First-principles data

Au6GaInSr2 (C2/m) by r2SCAN meta-GGA => real part of the dielectric function at 633 nm -10, imaginary permittivity ε″ at 633 nm 13
pyrite-type CdO2 by r2SCAN meta-GGA => ratio of bulk modulus to shear modulus 3.21, speed of sound (longitudinal) 5.29 km s⁻¹, transverse elastic wave velocity v_t 2.48 km s⁻¹, average elastic wave velocity v_m 2.79 km s⁻¹, Debye temperature θ_D 358 K, lower limit of lattice thermal conductivity 1.1 W/mK
AgBSe2 (I-42d) by r2SCAN shifted to the HSE06 gap => long-wavelength index of refraction 2.77, electronic dielectric constant 7.70, refractive index n (λ = 589 nm) 2.99, static electronic birefringence 0.118, refractive-index anisotropy at 589 nm 0.124, direct absorption onset at α = 1 μm⁻¹ 2.89 eV
LaEuPd2As2 (P-3m1) by r2SCAN meta-GGA => centre of gravity of the occupied As 4p states with respect to the Fermi energy -2.82 eV
Cl4CuLi2Tl (Cmcm) by r2SCAN shifted to the HSE06 gap => direct absorption onset at α = 1 μm⁻¹ 3.63 eV, calculated absorption onset relative to the band gap 0.64 eV, direct absorption onset at α = 10 μm⁻¹ 4.20 eV, direct absorption coefficient at 589 nm 0.00 per μm, maximum theoretical PV efficiency for a 0.5-micrometer-thick absorber (direct absorption only) 0.6 %
Lu2O7Sn2 (Fd-3m) by GW (G0W0@r2SCAN) => calculated E_g 5.0 eV
Cu4Er3Ge4 (Immm) by r2SCAN meta-GGA => average interband ε₂ between 800 and 2500 nm 18
In2S4Sc (Imma) by r2SCAN meta-GGA => colour parameter L* 45, a* value 1, yellowness (b*) -17, CIELAB chroma C* 17
CoGaNiTa (F-43m) by r2SCAN meta-GGA => absorption cross section per unit volume of a small sphere in water from 400 to 700 nm 10 μm²/μm³, absorption cross section per unit volume of a small sphere in water from 700 to 1350 nm 5.4 μm²/μm³
AgCu2NiSc4 (R-3m) by r2SCAN meta-GGA => ρλ along the worst axis 11.5 ×10⁻¹⁶ Ω m²
Cl12CrMn2Rb6 (I4/mmm) by r2SCAN+U+rVV10 => local magnetic moment on Mn 4.48 μ_B, local magnetic moment on Cr 3.52 μ_B
Cu4Au5Ga2 (C2/m) by r2SCAN meta-GGA => average interband ε₂ between 800 and 2500 nm 55